With r²SCAN, we obtain for Nd3MgIn2 [P-3m1] a volumetric mass density of 6.53 g/cm3, a signed distance to the hull of all other phases (positive above) of 17 meV/atom and a D(EF) of 0.63 per eV per atom.

With r²SCAN, we obtain for Sr2Sn [Pnma] a volumetric mass density of 4.25 g/cm3, a signed distance to the hull of all other phases (positive above) of -65 meV/atom and an E_coh per atom of 3.04 eV per atom. Experiment gives it a density of 4.29 g/cm³ (NiSiTi type, X-ray diffraction).

Calculations on L12-ordered AgAu3 with r²SCAN yield a volumetric mass density of 16.64 g/cm3, a signed distance to the hull of all other phases (positive above) of -6 meV/atom, an E_coh per atom of 3.34 eV per atom and a D(EF) of 0.27 per eV per atom.

With r2SCAN+U+rVV10, we obtain for Ca2Mn3O8 [C2/m] a volumetric mass density of 4.17 g/cm3 and a signed distance to the hull of all other phases (positive above) of -34 meV/atom.

With r2SCAN+rVV10, we obtain for CuBi [Pmma] a volumetric mass density of 10.42 g/cm3, a signed distance to the hull of all other phases (positive above) of 80 meV/atom, an E_coh per atom of 3.24 eV per atom and a D(EF) of 0.29 per eV per atom.

Calculations on ordered Ga0.875Al0.125As [F-43m] with r²SCAN yield a volumetric mass density of 5.08 g/cm3, a signed distance to the hull of all other phases (positive above) of 1 meV/atom and an E_coh per atom of 3.38 eV per atom.

With r²SCAN, we obtain for CuAlSnSe4 [I-4] a volumetric mass density of 4.95 g/cm3, a signed distance to the hull of all other phases (positive above) of 4 meV/atom and an E_coh per atom of 3.59 eV per atom.

Calculations on BaBi2O4 [C2/m] with r2SCAN+rVV10 yield a volumetric mass density of 7.80 g/cm3, a signed distance to the hull of all other phases (positive above) of -11 meV/atom and an E_coh per atom of 4.55 eV per atom.

With r²SCAN, we obtain for GaSiO3 [P-31m] a volumetric mass density of 4.24 g/cm3, a signed distance to the hull of all other phases (positive above) of 59 meV/atom and an E_coh per atom of 5.67 eV per atom.

Calculations on Zn2TaN3 [Cmc21] with r²SCAN yield a volumetric mass density of 7.78 g/cm3, a signed distance to the hull of all other phases (positive above) of -107 meV/atom and an E_coh per atom of 4.90 eV per atom.

Calculations on Li3YN2 [Ia-3] with r²SCAN yield a volumetric mass density of 3.21 g/cm3, a signed distance to the hull of all other phases (positive above) of 10 meV/atom and an E_coh per atom of 4.01 eV per atom.

With r²SCAN, we obtain for Mg16Nb31VO96 [P1] a volumetric mass density of 4.95 g/cm3, a signed distance to the hull of all other phases (positive above) of 2 meV/atom and an E_coh per atom of 6.48 eV per atom.

With r2SCAN+rVV10, we obtain for BaSrTa2O7 [Immm] a volumetric mass density of 7.39 g/cm3, a signed distance to the hull of all other phases (positive above) of -8 meV/atom and an E_coh per atom of 7.09 eV per atom.

Calculations on AgAl3As2Te2 [P-4m2] with r2SCAN+rVV10 yield a volumetric mass density of 4.69 g/cm3, a signed distance to the hull of all other phases (positive above) of 32 meV/atom and an E_coh per atom of 3.66 eV per atom.

Calculations on ordered W0.625Mo0.375 [P4/mmm] with r²SCAN yield a volumetric mass density of 15.85 g/cm3, a signed distance to the hull of all other phases (positive above) of 4 meV/atom, an E_coh per atom of 7.09 eV per atom and a D(EF) of 0.45 per eV per atom.

Calculations on BaAlH5 [Pmn21] with r²SCAN yield a volumetric mass density of 2.86 g/cm3, a signed distance to the hull of all other phases (positive above) of 71 meV/atom and an E_coh per atom of 2.84 eV per atom.

With HSE06, we obtain for NdBiAl2O6 [Imm2] a volumetric mass density of 7.84 g/cm3 and a signed distance to the hull of all other phases (positive above) of 48 meV/atom.

Calculations on ZrSiTe4 [Cmc2_1] with vdW-DF3-opt2 yield a volumetric mass density of 6.09 g/cm3 and a signed distance to the hull of all other phases (positive above) of -3 meV/atom.

Calculations on Er2MgCu2 [P4/mbm] with r²SCAN yield a volumetric mass density of 7.81 g/cm3, a signed distance to the hull of all other phases (positive above) of -20 meV/atom and a D(EF) of 0.97 per eV per atom.

Calculations on SmCrO4Cl [C2/m] with r2SCAN+rVV10 yield a volumetric mass density of 4.32 g/cm3 and a signed distance to the hull of all other phases (positive above) of -29 meV/atom.

Calculations on Rb2SeS [P31m] with r2SCAN+rVV10 yield a volumetric mass density of 3.26 g/cm3, a signed distance to the hull of all other phases (positive above) of 14 meV/atom and an E_coh per atom of 2.96 eV per atom.

Calculations on 1T-TiS2 with r2SCAN+rVV10 yield a volumetric mass density of 3.22 g/cm3, a signed distance to the hull of all other phases (positive above) of -28 meV/atom and an E_coh per atom of 5.19 eV per atom. Experimentally, TiS2 (P-3m1) has a density of 3.28 g/cm³ and a cohesive energy of 4.94 eV per atom (heats of formation).

Calculations on In31RuTe16S32 [Cm] with r2SCAN+rVV10 yield a volumetric mass density of 4.56 g/cm3, a signed distance to the hull of all other phases (positive above) of 71 meV/atom and an E_coh per atom of 3.42 eV per atom.

Calculations on Sr7CaZr8(BO3)16 [R-3] with r2SCAN0 yield a volumetric mass density of 4.02 g/cm3 and a signed distance to the hull of all other phases (positive above) of 6 meV/atom.

Calculations on Hg2BeTe3 [Cc] with r2SCAN+rVV10 yield a volumetric mass density of 7.33 g/cm3, a signed distance to the hull of all other phases (positive above) of 17 meV/atom and an E_coh per atom of 2.37 eV per atom.

Calculations on ordered W0.125Mo0.875Se2 [Cm] with r2SCAN+rVV10 yield a volumetric mass density of 7.10 g/cm3, a signed distance to the hull of all other phases (positive above) of 0 meV/atom and an E_coh per atom of 4.64 eV per atom.

With r2SCAN+rVV10, we obtain for Ti3Ge [I-4] a volumetric mass density of 5.41 g/cm3, a signed distance to the hull of all other phases (positive above) of 18 meV/atom, an E_coh per atom of 5.20 eV per atom and a D(EF) of 0.87 per eV per atom.

Calculations on Li2SrTa2O7 [I4/mmm] with r²SCAN yield a volumetric mass density of 6.75 g/cm3, a signed distance to the hull of all other phases (positive above) of -1 meV/atom and an E_coh per atom of 6.44 eV per atom.

Calculations on LaAlGe [I4_1md] with r²SCAN yield a volumetric mass density of 5.60 g/cm3, a signed distance to the hull of all other phases (positive above) of -65 meV/atom, an E_coh per atom of 4.60 eV per atom and a D(EF) of 0.12 per eV per atom.

With r2SCAN+U+rVV10, we obtain for 2H delafossite AuAlO2 a volumetric mass density of 9.63 g/cm3 and a signed distance to the hull of all other phases (positive above) of 19 meV/atom.

Calculations on PdRh2Se4 [C2/m] with r2SCAN+rVV10 yield a volumetric mass density of 7.86 g/cm3, a signed distance to the hull of all other phases (positive above) of 51 meV/atom, an E_coh per atom of 4.27 eV per atom and a D(EF) of 0.51 per eV per atom.

With r2SCAN+rVV10, we obtain for Ba2(O2)F2 [C2/m] a volumetric mass density of 5.37 g/cm3, a signed distance to the hull of all other phases (positive above) of 18 meV/atom and an E_coh per atom of 5.14 eV per atom.